First-principles data

DFT-HSE06 run on monoclinic hafnium(IV) oxide, Ba substituting for Hf paired with an O-site vacancy, charge -3, spin 1/2, on the O site with 3 Hf at a mean 2.08 Å, about C1 symmetry, nucleus: Hf with 7 O at 2.05 to 2.24 Å, 3.49 Å from the atom with the most spin (remark: hardly checked against measurements for such a metal; the orbital term is left out, and may be large; the isotropic part lacks core polarization) finished: principal ¹⁷⁷Hf hyperfine value (smallest in size) = 11.4 MHz, principal ¹⁷⁷Hf hyperfine value (middle in size) = 12.0 MHz, principal ¹⁷⁷Hf hyperfine value (largest in size) = 13.3 MHz